SCAN predicts that MoZrCN in R3m has a density of states within about 0.2 eV of the Fermi energy of 0.368 states/eV per atom and an average vF of 5.046 10⁵ m/s.
DFT (PBEsol) predicts that BaSrNb2O6 in P4/mmm has a density of states within about 0.2 eV of the Fermi energy of 0.252 states/eV per atom.
DFT-LDA predicts that CuSn in R-3m has a density of states within about 0.2 eV of the Fermi energy of 0.354 states/eV per atom.
rev-vdW-DF2 predicts that η-Hf3N2 in R-3m has a density of states within about 0.2 eV of the Fermi energy of 0.316 states/eV per atom.
DFT (PBE) gives HgCaF3 in R3c a density of states within about 0.2 eV of the Fermi energy of 0.496 states/eV per atom.
r2SCAN meta-GGA predicts that elemental tantalum in Im-3m has a density of states within about 0.2 eV of the Fermi energy of 1.268 states/eV per atom and an average vF of 6.106 10⁵ m/s.
RPBE gives hcp Y in P63/mmc (at 8 GPa) a density of states within about 0.2 eV of the Fermi energy of 1.813 states/eV per atom, an average vF of 2.686 10⁵ m/s, a Drude plasma energy ħω_p averaged over directions of 4.678 eV, an ab-plane unscreened plasma frequency of 3.982 eV, a c-axis unscreened plasma energy of 5.826 eV and a direction-averaged ρλ of 8.543 10⁻¹⁶ Ω m².
rev-vdW-DF2 predicts that rock-salt VN in Fm-3m has a density of states within about 0.2 eV of the Fermi energy of 0.854 states/eV per atom and an average vF of 4.328 10⁵ m/s.
DFT-LDA predicts that InSc3O4Se2 in Amm2 has a density of states within about 0.2 eV of the Fermi energy of 0.082 states/eV per atom.
DFT (PBE) gives GaInNSb in R3m a density of states within about 0.2 eV of the Fermi energy of 0.198 states/eV per atom.
r2SCAN meta-GGA predicts that AlVO3 in Pm-3m has a density of states within about 0.2 eV of the Fermi energy of 0.407 states/eV per atom, a near-EF spin polarization of 100 % and a highest spin magnetic moment among all atomic sites of 2.083 μ_B.
DFT (PBEsol) gives Ni4Si3Ge in Pm (remark: doubtful: the k-mesh, or the interpolation on it, may be too coarse) a density of states within about 0.2 eV of the Fermi energy of 0.251 states/eV per atom.
r2SCAN meta-GGA gives CdSn3O4 in Pmm2 (remark: doubtful) a density of states within about 0.2 eV of the Fermi energy of 0.044 states/eV per atom.
rSCAN gives Ni3Sb in Pm-3m a density of states within about 0.2 eV of the Fermi energy of 0.883 states/eV per atom and an average vF of 2.686 10⁵ m/s.
DFT (PBE) gives ZrLa2Ca in P-3m1 a density of states within about 0.2 eV of the Fermi energy of 1.281 states/eV per atom and an average vF of 2.575 10⁵ m/s.
DFT (PBEsol) predicts that HfNbC2 in P4/mmm (+1.6% biaxial strain in the (100) plane) has a density of states within about 0.2 eV of the Fermi energy of 0.307 states/eV per atom, an average vF of 6.940 10⁵ m/s, an E_strain of 11.11 meV atom⁻¹ and a direction-averaged in-plane stress σip (positive for tension) of 9.388 GPa.
SCAN predicts that Ti2LaPbO6 in R32 has a density of states within about 0.2 eV of the Fermi energy of 0.298 states/eV per atom.
DFT (PBEsol) predicts that NiCoNb2Si2 in R-3m (remark: doubtful) has a density of states within about 0.2 eV of the Fermi energy of 0.498 states/eV per atom.
DFT (PBE) predicts that rock-salt ScSb in Fm-3m (+1% uniaxial strain along [001]) has a density of states within about 0.2 eV of the Fermi energy of 0.181 states/eV per atom and an average vF of 6.955 10⁵ m/s.
DFT (PBE) gives InGa2BP4 in P3m1 (remark: doubtful) a density of states within about 0.2 eV of the Fermi energy of 0.032 states/eV per atom.
r2SCAN meta-GGA predicts that MoSnS4 in Cmmm (on the lattice of VSnS4) has a density of states within about 0.2 eV of the Fermi energy of 0.356 states/eV per atom, a near-EF spin polarization of 43.90 % and a highest spin magnetic moment among all atomic sites of 1.476 μ_B.
DFT (PBEsol) predicts that B2 RuV has a density of states within about 0.2 eV of the Fermi energy of 1.522 states/eV per atom.
PW91 predicts that TiSi in Cmmm (+2.25% shear strain between [010] and [001]) has a density of states within about 0.2 eV of the Fermi energy of 0.587 states/eV per atom, an average vF of 4.213 10⁵ m/s, an E_strain of -0.239 meV atom⁻¹ and a τ_shear of -0.140 GPa.
DFT-LDA gives TaRuCaSrO6 in F-43m a density of states within about 0.2 eV of the Fermi energy of 0.420 states/eV per atom, a near-EF spin polarization of -14.44 % and a highest spin magnetic moment among all atomic sites of 0.301 μ_B.